Computed values

Within DD-PBE0 on HSE06 geometries, Cu on C's site in C (Fd-3m) (charge 0, spin 3/2, about Td symmetry, nucleus: Cu with 4 C at 1.79 Å, part of the defect and with the most spin) is found to have a net spin within the atom's Voronoi cell of 0.715 electrons.